[r2SCAN] orthorhombic Al4 Cu1 Rh3 in Pmmm, no. 47, neutral vacant Cu site (Va_Cu), supercell of 32 atoms: N(E) within ~0.4 eV of E_F = 0.349 states/eV per atom
[HSE06] antiperovskite Sr3SnO in Pm-3m: ΔH_f = -1.58 eV per atom
[HSE12] Sn1 Ti1 Zr1, film with its surfaces parallel to the (001) planes, about 8 Å thick, orientation given in the ordered crystal's axes, with lead in place of the outermost tin (remark: doubtful: this k-mesh is coarse for a metal): E_vac − E_F = 3.51 eV
[HSE06+D3(BJ)] monoclinic Se2 Sn1 Te2 Ti1 in P2/m, no. 10, neutral Sn self-interstitial (Sn_i), supercell size: 24 atoms, reference: pure elements (remark: doubtful: it includes the strain energy of another functional's geometry): formation energy = -0.45 eV